First-principles data

* gas-phase ligand-exchange reaction In(CH₃)₃ + Al(C₂H₅)₃ → In(C₂H₅)(CH₃)₂ + Al(C₂H₅)₂(CH₃): collision-limit rate theory on CCSD(T)//ωB97X-D3(BJ) (remark: not checked against measurements; no saddle was found, and the real rate may be far lower) log10 of an upper bound on the rate constant in cm³ molecule⁻¹ s⁻¹ (100 °C, high-pressure limit) -9.6, log10 of an upper bound on the rate constant in cm³ molecule⁻¹ s⁻¹ (200 °C, high-pressure limit) -9.5, log10 of an upper bound on the rate constant in cm³ molecule⁻¹ s⁻¹ (300 °C, high-pressure limit) -9.5, log10 of an upper bound on the rate constant in cm³ molecule⁻¹ s⁻¹ (400 °C, high-pressure limit) -9.5
* amorphous Ga-Zn oxide (Ga:Zn = 2:1), O atom (neighbours Ga at 1.85 Å (which has 3 O), Ga at 1.86 Å (4 O), Zn at 1.90 Å (4 O); 2.89 Å from the defect) at an O vacancy (charge +1; the missing O was bonded to 2 Ga and 1 Zn; nearest metals Ga at 1.6 Å, Zn at 2.0 Å, Ga at 2.5 Å, Zn at 2.9 Å and Ga at 3.1 Å): HSE06 on r²SCAN geometries (remark: not checked against measurements; a learned potential made the glass; this form is never the stable one in HSE06) isotropic ¹⁷O hyperfine coupling -42.0 MHz, principal ¹⁷O hyperfine value (smallest in size) -32.7 MHz, principal ¹⁷O hyperfine value (middle in size) -33.2 MHz, principal ¹⁷O hyperfine value (largest in size) -60.2 MHz
* gaseous RhI, name: rhodium monoiodide: ωB97M-V//ωB97X-D3(BJ) ground-state spin multiplicity 3
* CCHCHCCCHO* + O* → CCHCHCCCO* + OH* on Ir(211): r²SCAN+rVV10//rev-vdW-DF2 (remark: the same calculation in rev-vdW-DF2 missed its lab check) activation barrier from the separately adsorbed reactants 1.75 eV